With DFT-r2SCAN, we obtain for YFe2In (Pmma, #51) a net magnetization of 1.13 Bohr magnetons per atom.
With DFT-r2SCAN, we obtain for lanthanum oxysulfate (C2/c, #15) a La-site Vzz of 4.15 ×10²¹ V/m², an asymmetry parameter of the electric field gradient at La of 0.75, a modulus of the lanthanum nuclear quadrupole coupling e²Qq/h of 20.7 MHz, a maximum lanthanum nuclear quadrupole resonance (NQR) frequency of 4.16 MHz, a S-site Vzz of 0.79 ×10²¹ V/m² and an asymmetry parameter of the electric field gradient at S of 0.30.